First-principles data

Compound, Space group, Method, Remark, Result
Ag2CrO4, Pnma, r²SCAN+rVV10, -, shear modulus 13 GPa; E 37 GPa
CuFe2Ge2(012) slab, Pmma, r2SCAN meta-GGA, -, E_surf 1.58 J/m^2
cristobalite-like GeSe2, I-42d, a fit to the RPA's screening (on r²SCAN's bands), -, inverse screening radius 1.18 Å⁻¹
CdBa2TeO6, R-3, "Meep, on r²SCAN with the gap of HSE06", -, extinction ratio of the wire-grid polarizer at 193 nm 6.8 dB; wire-grid pass-axis transmission (193 nm) 65 %
Al3ScN4, I-42m, "r²SCAN with independent particles and HSE06's gap, where absorption reaches 1 per μm", "by direct transitions alone, 0.69 eV above the indirect gap", absorption onset (α = 1 μm⁻¹) 4.80 eV
MgCrP2O7, C2, "r²SCAN+U, with HSE06's ε∞", -, highest zone-centre vibrational frequency including the LO shift 1259 cm⁻¹
Nd2O5C, Cmcm, r²SCAN+rVV10, 4f levels left out, computed electronic band gap 4.39 eV
Zr3NaN4, Pm-3m, r2SCAN meta-GGA, -, bulk elastic modulus 232 GPa
MoI3, P63/mcm, r²SCAN+U+rVV10, -, magnetic moment per atom 0.00 μB per atom
calcite-type GaBO3, R-3c, DD-r²SCANH with spin-orbit coupling, -, computed electronic band gap 7.92 eV
Al2Cu2Te3Se, C2, r²SCAN+rVV10, -, volume per atom 25.6 A^3/atom
Bi3Ba5O11(100) slab, Amm2, r²SCAN+rVV10, perhaps lowered by a distortion, E_surf 0.57 J/m^2
In2Ca3O6, Pmc21, HSE06 hybrid DFT, -, computed Eg^dir 3.81 eV
wadeite (ZrK2Si3O9), -, HSE06 hybrid DFT, -, computed electronic band gap 6.68 eV
YInN2, Pmma, HSE06 hybrid DFT, -, computed Eg^dir 1.46 eV; computed electronic band gap Eg with SOC included 1.35 eV
Ba5Nb2O9(O2), C2/c, HSE06 hybrid DFT, -, heat of formation -2.79 eV atom⁻¹